Calculated properties

Zn$_2$AuMg (I4/mmm); r²SCAN; net moment 0.00 μB per atom
Sc$_3$Sb$_2$Se (Immm); r2SCAN+rVV10; bulk modulus 77 GPa
Ta$_7$InO$_{19}$ (P$\bar{6}$c2), Co$_{i}$ center; the study of a defect (r2SCAN, against HSE06's band edges); defect's formation energy in mid-gap, under the growth that favours it -1.11 eV; interstitial's formation energy in mid-gap, from its element -1.11 eV
ScHfN2 (R-3m), dilute In solute; r²SCAN; heat of solution of In 2.49 eV; heat of solution of In at saturation 2.49 eV; change of volume by one atom of In 2.2 Å³
Zn$_7$Mo (Fm$\bar{3}$m), (111) slab; r²SCAN; surface energy 1.21 J/m²
Ruddlesden-Popper SnBa$_2$O$_4$; HSE06; complexity factor of the electrons in HSE06 1; electron mass in HSE06, in the lightest direction 0.38 mₑ; electron mass in HSE06, in the heaviest direction 0.40 mₑ; least vertical distance from the electrons' band to the next, near its edge, in HSE06 1.28 eV; assured complexity factor of the electrons in HSE06 1; assured density-of-states mass of the electrons in HSE06 0.38 mₑ
CrIn$_3$O$_6$ (R$\bar{3}$); r2SCAN+U; bulk modulus 179 GPa
Ga$_2$Pt$_2$Ca$_3$ (Pbcm); r²SCAN; shear modulus 32 GPa; Young's modulus 84 GPa
TiTe$_3$ (P2$_1$/m), (101) slab; r2SCAN+D4; surface energy 0.21 J/m²
In$_3$Sr$_9$O$_2$ (P$\bar{3}$m1); r²SCAN; density 4.37 g/cm³; energy above competing phases 30 meV/atom; cohesive energy 3.19 eV/atom; states at Fermi level 0.63 per eV per atom
InPdSc$_2$ (P4/mmm), (110) slab; r²SCAN; surface energy 1.19 J/m²
WMgCaSrO$_6$ (Pc); r²SCAN; volume 12.0 Å³ per atom